First-principles data

## BaNiO3-type barium titanium selenide, -1% axial strain in the [0001] direction
r2SCAN results
remark: doubtful
electronic density of states near the Fermi level (within about 0.2 eV): 0.299 states/eV per atom